First-principles data

1. rhombohedral ScNbC<sub>2</sub>(11-20) (space group R-3m), film thickness 8.0 Å: rev-vdW-DF2 (remark: doubtful) electronic density of states at the Fermi level N(E<sub>F</sub>) 0.389 states/eV per atom
2. rhombohedral PbSi<sub>9</sub>(11-20) (space group R3m), film thickness 7.9 Å: DFT-LDA electronic density of states at the Fermi level N(E<sub>F</sub>) 0.266 states/eV per atom